Calculated properties

HSE06 hybrid DFT predicts that NaLuSO (Fdd2) (remark: doubtful: the cell's symmetry or starting geometry may have kept it from a lower structure) has a ΔH$_{mix}$ relative to NaLuO$_2$ (I41/amd) and NaLuS$_2$ (I41/amd) of 202.2 meV/atom.

PET-OMAD-S+D3(BJ) (machine-learned potential) gives Na$_2$Lu$_2$S$_3$O (C2) (remark: doubtful: the cell's symmetry or starting geometry may have kept it from a lower structure) a ΔH$_{mix}$ relative to NaLuO$_2$ (I41/amd) and NaLuS$_2$ (I41/amd) of 54.42 meV/atom.